Calculated properties

When the (100) facet of MgZn4Se5 (space group #82) (t_film = 18.0 Å) is calculated with HSEsol, the ionization potential is 6.36 eV. When the (100) facet of Hg4ZnSe2Te3 (space group #44) (t_film = 4.4 Å) is calculated with HSE06 hybrid DFT, the ionization potential is 5.50 eV.